crystal  symmetry  case  functional  electronic density of states near the Fermi level (within about 0.2 eV) [states/eV per atom]
Sc4TiIr5  P4/mmm  (110) surface, 6.5 Å film  DFT-LDA  0.683